Calculated properties

Ba4InO in I41/a, (001) surface, 18.0 Å film by vdW-DF (remark: doubtful: it includes the strain energy of another functional's geometry) => specific surface energy 0.6 J/m²